Compound  Space group  System  Method  Result  experiment
Na1 O6 V2 Y1  Pmc2₁, #26  bands: r2scan, kelvin: 600  r²SCAN+DMFT on the frontier bands at 600 K, paramagnetic  band gap in the paramagnetic state (frontier-band DMFT) 0.0 eV  -
F16 Rb3 Ti4  P4̄m2, #115  bands: r2scan, kelvin: 600  r²SCAN+DMFT on the frontier bands at 600 K, paramagnetic  band gap in the paramagnetic state (frontier-band DMFT) 0.0 eV; single-axis long-lived local moment of the paramagnetic phase with the frontier bands treated in DMFT 0.7 Bohr magnetons  -
VO2(M1)  P21/c  bands: r2scan, kelvin: 600  r²SCAN+DMFT on the frontier bands at 600 K, paramagnetic  band gap in the paramagnetic state (frontier-band DMFT) 0.0 eV  VO2 (P21/c): optical gap = 0.6 eV (threshold of d-d transitions, optical absorption)
Ca1 O6 Sr1 V2  Pmc2₁, #26  bands: r2scan, kelvin: 600  r²SCAN+DMFT on the frontier bands at 600 K, paramagnetic  band gap in the paramagnetic state (frontier-band DMFT) 0.0 eV; single-axis long-lived local moment of the paramagnetic phase with the frontier bands treated in DMFT 0.3 Bohr magnetons  -
Na2 Nb1 Se3  P6₃/mcm, #193  bands: r2scan, kelvin: 300  r²SCAN+DMFT on the frontier bands at 300 K, paramagnetic  band gap in the paramagnetic state (frontier-band DMFT) 0.0 eV; single-axis long-lived local moment of the paramagnetic phase with the frontier bands treated in DMFT 0.5 Bohr magnetons  -
Li1 O3 Tc1  R3c, #161  bands: r2scan, kelvin: 600  r²SCAN+DMFT on the frontier bands at 600 K, paramagnetic  band gap in the paramagnetic state (frontier-band DMFT) 0.0 eV; single-axis long-lived local moment of the paramagnetic phase with the frontier bands treated in DMFT 0.9 Bohr magnetons  -
La3 Na4 O24 Sr1 Ta2 V6  R32, #155  bands: r2scan, kelvin: 600  r²SCAN+DMFT on the frontier bands at 600 K, paramagnetic  band gap in the paramagnetic state (frontier-band DMFT) 0.0 eV; single-axis long-lived local moment of the paramagnetic phase with the frontier bands treated in DMFT 0.5 Bohr magnetons  -